Within LDA, ordered Mg0.5Hg0.5Se (P6_3mc, hexagonal) is found to have a cell volume per atom of 27 Å3/atom.
ReMo3S6Se2 (P3m1, trigonal) (+4.5% (0001) biaxial strain) was studied in rev-vdW-DF2 (remark: doubtful), where its density of states N(E) averaged over approximately EF ± 0.4 eV equals 0.292 states/eV per atom.
Within PBEsol, Fe2PdPt (C2/m, monoclinic) is found to have a calculated density of 12.82 g cm⁻³, a mean nearest-neighbour distance of 2.645 angstrom, a lattice parameter along the a axis of 8.737 angstrom, a b-axis lattice constant of 2.684 angstrom, a lattice constant c of 4.638 angstrom and a ∠(a, c) of the conventional cell of 100.2 degrees.
Within r2SCAN, ordered Mg0.25Cd0.5Zn0.25S (P3m1, trigonal) (ε_[1-100] = -1%, uniaxial) is found to have a lattice parameter along the a axis of 4.003 angstrom, a lattice constant c of 13.25 angstrom, a calculated density of 3.970 g cm⁻³, a mean nearest-neighbour distance of 2.437 angstrom, a shortest Zn nearest-neighbour distance of 2.332 angstrom and a longest Zn bond length in the first coordination shell of 2.425 angstrom.